Computed values

crystal & space group & observed & method & remark & TCW [K] \\
\hline
LaGd₃S₆ & P2₁/m, monoclinic & - & r²SCAN & - & -9.1 \\
Li₂CeCoF₈ & Cmmm, orthorhombic & - & r²SCAN+U & - & -0.013 \\
CsTlCoBr₄ & P2₁/m, monoclinic & - & r²SCAN+U+rVV10 & - & -9.7 \\
CoCrS₃ & P2₁/m, monoclinic & - & r²SCAN & - & 190 \\
cubic double perovskite Sr₂CrSbO₆ & - & - & r²SCAN+U & - & -38 \\
Ti3TaO8 & P2 & - & r²SCAN+U & - & 2.4 \\
NaMnInBr₄ & P2₁/m, monoclinic & - & r²SCAN+U+rVV10 & - & -7.1 \\
NbVIr₂ & P4/mmm, tetragonal & - & r²SCAN & With all its spins parallel, the crystal lies 9.3 meV per spin above this order in r2SCAN, which is far more than in the model. So its spins don't follow the model, and none of these values can be relied on & 282 \\
LiMnPO₄ & Cmcm, orthorhombic & LiMnPO4 (orthorhombic, Pnma): Curie-Weiss temperature = -80 K & r²SCAN+U & - & -70 \\
BaMn₃(CO₃)₄ & R32, rhombohedral & - & r²SCAN+U & - & -13 \\
TiTaVO6 & P42nm & - & r²SCAN+U & - & -8.7 \\
C₂₆H₂₄CoN₁₀O₄S₄ & P-1, triclinic & - & r²SCAN+rVV10 & - & -0.11 \\
La3Ga2CrO9 & P-3m1 & - & r²SCAN+U & - & -26 \\
Gd₃ZnAlS₇ & P6₃, hexagonal & - & r²SCAN & - & -5.6 \\
monoclinic K₃Fe(CN)₆ & - & K3Fe(CN)6 (phase not stated): Curie-Weiss temperature = -57 K & r²SCAN & - & 0.18 \\
Na₃FeIn₂O₆ & C2/m, monoclinic & - & r²SCAN+U & - & -11 \\